Computed values

tetragonal Sn3Be8ReSi4P16 (I-4) was studied in r2SCAN meta-GGA, where its formation energy equals -0.30 eV/atom.
Within r2SCAN meta-GGA, triclinic V2Zn2O7 (P-1) (non-spin-polarized) is found to have a formation energy of -2.23 eV/atom.